First-principles data

[HSE06] hexagonal WO3 [P6/mmm]: calculated direct band gap = 2.53 eV, calculated band gap including spin-orbit coupling = 1.69 eV, calculated minimum vertical band gap in the presence of SOC = 2.51 eV [experiment: WO3 (P21/c): smallest direct gap = 3.5 eV (direct optical gap, photoelectrochemical); WO3 (hexagonal, P6/mmm): optical gap = 3.17 eV (nanostructure, hydrothermal nanosheet film grown with 20% ethanol, UV-Vis Tauc plot)]